First-principles data

According to binary-encounter-Bethe (BEB) theory on G0W0 levels//ωB97X-D3(BJ), gaseous SbCl2(OMe) (name: dichloro(methoxo)antimony) (remark: not checked against measurements) has an electron-impact total ionization cross section (TICS) at 12 eV of 0.319 Å², an electron-impact total ionization cross section (TICS) at 15 eV of 2.32 Å², an electron-impact total ionization cross section (TICS) at 20 eV of 6.05 Å², an electron-impact total ionization cross section (TICS) at 30 eV of 11.1 Å², an electron-impact total ionization cross section (TICS) at 50 eV of 15.1 Å² and an electron-impact total ionization cross section (TICS) at 70 eV of 15.8 Å².